Calculated properties

Calculations on In2Ga2Sn3 (space group P-1) with vdW-DF-C09 yield a density of states within about 0.2 eV of the Fermi level of 0.443 states/eV per atom. Calculations on P2Te3 (space group C2/m) with r²SCAN yield a density of states within about 0.2 eV of the Fermi level of 0.087 states/eV per atom. Calculations on MgLa2NiIn (space group P4/mmm) (+3% shear strain between [110] and [001]) with HSE yield a density of states within about 0.2 eV of the Fermi level of 0.619 states/eV per atom, an energy relative to the unstrained cell of 1.964 meV/atom and a shear stress of 0.736 GPa. Calculations on Zr4CrCN4 (space group Imm2) with N12 yield a density of states within about 0.2 eV of the Fermi level of 0.343 states/eV per atom, a spin polarisation near the Fermi level of -6.04 % and a largest spin moment on one atom of 2.070 μB. Calculations on AgCu5P (space group P4/mmm) (+2.4% biaxial strain in the (100) plane, other dimensions held) with vdW-DF2 yield a density of states within about 0.2 eV of the Fermi level of 0.367 states/eV per atom, an energy relative to the unstrained cell of 9.123 meV/atom and a mean in-plane stress, positive in tension of 3.749 GPa. With DFT-LDA, we obtain for TiRe2S4Se2 (space group P3m1) (at 1 GPa) a density of states within about 0.2 eV of the Fermi level of 0.601 states/eV per atom. Calculations on MgTi2N (space group C2/m) (on the lattice of MgZr2N) with MS0 (remark: doubtful) yield a density of states within about 0.2 eV of the Fermi level of 0.769 states/eV per atom and a mean Fermi velocity of 2.666 10⁵ m/s. With TM, we obtain for RuIr2Si2 (space group P-3m1) a density of states within about 0.2 eV of the Fermi level of 0.540 states/eV per atom.